r2SCAN meta-GGA run on amorphous In-Ga-Zn-O (In:Ga:Zn = 3:1:2), Ga atom (bonded to 4 O; 2.37 Å from the defect) at interstitial H (charge -1; as H on metal; nearest metals Zn at 1.7 Å, In at 1.9 Å, Ga at 2.4 Å, Zn at 3.2 Å and In at 3.3 Å) (remark: not checked against measurements; a learned potential made the glass; usually not the lowest form at this charge; without the cell's charged background, about 0.2 eV higher per unit of positive charge; with the core hole its sign may differ) finished: Ga 1s binding energy shift without final-state effects, relative to the Ga average in the defect-free film = 0.18 eV, defect-induced initial-state shift in the Ga 1s binding energy of the same atom = 0.19 eV
r2SCAN meta-GGA run on amorphous In-Ga-O with In:Ga = 1:1, Ga atom (bonded to 5 O; 3.42 Å from the defect) at an O vacancy holding two H (charge +2; as one H on metal and a hydroxyl; the missing O was bonded to 1 In and 2 Ga; nearest metals In at 2.0 Å, Ga at 2.2 Å, Ga at 2.2 Å, Ga at 3.2 Å and In at 3.3 Å) (remark: not checked against measurements; a learned potential made the glass; the structure isn't a minimum in HSE06; without the cell's charged background, about 0.2 eV higher per unit of positive charge; with the core hole its sign may differ) finished: Ga 1s binding energy shift without final-state effects, relative to the Ga average in the defect-free film = -0.07 eV, defect-induced initial-state shift in the Ga 1s binding energy of the same atom = 0.05 eV
r2SCAN meta-GGA run on low-density amorphous InGaZnO4 (5.24 g/cm³), Ga atom (with a share of the trapped electrons; neighbours O at 1.88, 1.89 and 1.90 Å; nearest metal Ga at 2.57 Å; 1.6 Å from the defect) at an O vacancy (charge 0; the missing O was bonded to 2 Ga and 2 Zn; nearest metals Ga at 1.5 Å, Ga at 1.6 Å, Zn at 2.5 Å, Zn at 3.3 Å and Zn at 3.6 Å) (remark: not checked against measurements; a learned potential made the glass; with the core hole its sign may differ) finished: Ga 1s binding energy shift without final-state effects, relative to the Ga average in the defect-free film = 0.06 eV, defect-induced initial-state shift in the Ga 1s binding energy of the same atom = -0.08 eV
r2SCAN meta-GGA run on amorphous In-Ga-Zn-O (In:Ga:Zn = 2:2:1), Ga atom (bonded to 6 O; 3.81 Å from the defect) at interstitial H (charge -1; as H on metal; nearest metals Ga at 1.7 Å, Zn at 1.8 Å, Zn at 2.7 Å, Ga at 3.0 Å and Ga at 3.1 Å) (remark: not checked against measurements; a learned potential made the glass; usually not the lowest form at this charge; without the cell's charged background, about 0.2 eV higher per unit of positive charge; with the core hole its sign may differ) finished: Ga 1s binding energy shift without final-state effects, relative to the Ga average in the defect-free film = -0.64 eV, defect-induced initial-state shift in the Ga 1s binding energy of the same atom = -0.29 eV
r2SCAN meta-GGA run on amorphous Ga-Zn oxide (Ga:Zn = 5:1), Ga atom (bonded to 5 O; 3.50 Å from the defect) at an O vacancy holding one H (charge +1; as H on metal; the missing O was bonded to 3 Ga; nearest metals Ga at 1.8 Å, Ga at 2.0 Å, Ga at 2.0 Å, Zn at 3.2 Å and Ga at 3.4 Å) (remark: not checked against measurements; a learned potential made the glass; includes a lasting rearrangement of the glass; without the cell's charged background, about 0.2 eV higher per unit of positive charge; with the core hole its sign may differ) finished: Ga 1s binding energy shift without final-state effects, relative to the Ga average in the defect-free film = 0.27 eV, defect-induced initial-state shift in the Ga 1s binding energy of the same atom = 0.26 eV
r2SCAN meta-GGA run on amorphous In-Ga-Zn-O (In:Ga:Zn = 1:3:2), Ga atom (bonded to 4 O; 3.37 Å from the defect) at an O vacancy holding one H (charge -1; as H on metal; the missing O was bonded to 1 Ga and 3 Zn; nearest metals Ga at 1.6 Å, Zn at 1.6 Å, Ga at 2.0 Å, Ga at 3.2 Å and Ga at 3.3 Å) (remark: not checked against measurements; a learned potential made the glass; it may ionize in a larger cell; metals trap two of the electrons, and in HSE06 such forms are almost never as stable as charge +1; without the cell's charged background, about 0.2 eV higher per unit of positive charge; with the core hole its sign may differ) finished: Ga 1s binding energy shift without final-state effects, relative to the Ga average in the defect-free film = -0.20 eV, defect-induced initial-state shift in the Ga 1s binding energy of the same atom = 0.04 eV
r2SCAN meta-GGA run on amorphous Ga-Zn-O with Ga:Zn = 1:2, Ga atom (bonded to 4 O; 3.00 Å from the defect) at an O vacancy holding one H (charge +1; as H on metal; the missing O was bonded to 4 Zn; nearest metals Zn at 1.8 Å, Zn at 2.0 Å, Zn at 2.5 Å, Zn at 3.0 Å and Ga at 3.0 Å) (remark: not checked against measurements; a learned potential made the glass; without the cell's charged background, about 0.2 eV higher per unit of positive charge; with the core hole its sign may differ) finished: Ga 1s binding energy shift without final-state effects, relative to the Ga average in the defect-free film = -0.47 eV, defect-induced initial-state shift in the Ga 1s binding energy of the same atom = -0.22 eV
r2SCAN meta-GGA run on amorphous In-Ga-Zn-O (In:Ga:Zn = 1:1:2), Ga atom (bonded to 4 O; 3.59 Å from the defect) at an O vacancy holding one H (charge -1; as H on metal; the missing O was bonded to 3 In and 1 Zn; nearest metals Zn at 1.9 Å, In at 2.2 Å, In at 2.6 Å, In at 3.1 Å and Zn at 3.7 Å) (remark: not checked against measurements; a learned potential made the glass; metals trap two of the electrons, and in HSE06 such forms are almost never as stable as charge +1; includes a lasting rearrangement of the glass; without the cell's charged background, about 0.2 eV higher per unit of positive charge; with the core hole its sign may differ) finished: Ga 1s binding energy shift without final-state effects, relative to the Ga average in the defect-free film = -0.20 eV, defect-induced initial-state shift in the Ga 1s binding energy of the same atom = -0.14 eV
r2SCAN meta-GGA run on a-Ga2O3, Ga atom (bonded to 4 O; 2.42 Å from the defect) at interstitial H (charge -1; as a hydroxyl; nearest metals Ga at 2.4 Å, Ga at 2.7 Å, Ga at 2.8 Å, Ga at 2.9 Å and Ga at 3.1 Å) (remark: not checked against measurements; a learned potential made the glass; metals trap two of the electrons, and in HSE06 such forms are almost never as stable as charge +1; without the cell's charged background, about 0.2 eV higher per unit of positive charge; with the core hole its sign may differ) finished: Ga 1s binding energy shift without final-state effects, relative to the Ga average in the defect-free film = -0.17 eV, defect-induced initial-state shift in the Ga 1s binding energy of the same atom = -0.37 eV
r2SCAN meta-GGA run on amorphous In-Ga-Zn-O (In:Ga:Zn = 1:2:1), Ga atom (bonded to 4 O; 2.34 Å from the defect) at interstitial H (charge -1; as a hydroxyl; nearest metals Ga at 2.3 Å, Zn at 2.3 Å, In at 2.6 Å, Ga at 2.8 Å and Ga at 3.0 Å) (remark: not checked against measurements; a learned potential made the glass; it may ionize in a larger cell; metals trap two of the electrons, and in HSE06 such forms are almost never as stable as charge +1; without the cell's charged background, about 0.2 eV higher per unit of positive charge; with the core hole its sign may differ) finished: Ga 1s binding energy shift without final-state effects, relative to the Ga average in the defect-free film = 0.22 eV, defect-induced initial-state shift in the Ga 1s binding energy of the same atom = -0.11 eV
r2SCAN meta-GGA run on amorphous In-Ga-Zn-O (In:Ga:Zn = 1:3:6), Ga atom (bonded to 4 O; 3.34 Å from the defect) at interstitial H (charge -1; as H on metal; nearest metals Ga at 1.6 Å, Ga at 2.3 Å, Zn at 2.6 Å, Zn at 3.1 Å and Zn at 3.3 Å) (remark: not checked against measurements; a learned potential made the glass; usually not the lowest form at this charge; without the cell's charged background, about 0.2 eV higher per unit of positive charge; with the core hole its sign may differ) finished: Ga 1s binding energy shift without final-state effects, relative to the Ga average in the defect-free film = 0.07 eV, defect-induced initial-state shift in the Ga 1s binding energy of the same atom = -0.21 eV
r2SCAN meta-GGA run on amorphous In-Ga-Zn-O (In:Ga:Zn = 5:1:3), Ga atom (bonded to 4 O; 2.73 Å from the defect) at an O vacancy holding two H (charge 0; as two H on metals; the missing O was bonded to 2 In and 1 Zn; nearest metals In at 2.1 Å, In at 2.1 Å, Zn at 2.2 Å, In at 3.2 Å and Zn at 3.2 Å) (remark: not checked against measurements; a learned potential made the glass; with the core hole its sign may differ) finished: Ga 1s binding energy shift without final-state effects, relative to the Ga average in the defect-free film = -0.04 eV, defect-induced initial-state shift in the Ga 1s binding energy of the same atom = 0.14 eV